1. Ru2Pd4NiPtGe4 (I-42m): LDA computed energy gap 0.00 eV
2. Ba2PdSe (R-3m): r2SCANh computed energy gap 1.46 eV